crystal & symmetry & theory & electron band mass [m_0] \\
\hline
CdSbO2I & P21/m & GGA-PBEsol & 0.46 \\
CdZn₄S₂Te₃ & #160 & OFR2 & 0.12 \\
VInSbF₆ & #143 & rVV10 & 0.86 \\
BeCd₃TeSe₃ & #160 & BEEF-vdW & 0.10 \\
CdIn₂S₂Se₂ & #5 & BLYP+D3(BJ) & 0.13 \\
InSb3STe2Se3 & Cm & optB88-vdW & 0.26 \\
Ba₂LuAsO₆ & #225 & r²SCAN-L & 0.39 \\
KNa₅H₄F₂ & #65 & GGA-PBEsol & 1.09 \\
Cd₃HgSTe₃ & #156 & SOGGA11 & 0.11 \\
SrSnSe₂ & #166 & DFT-LDA & 0.19 \\
NaTlSeS₂ & #9 & DFT-LDA & 0.31 \\
CaAsPN₄ & #9 & r²SCAN+D4 & 0.61 \\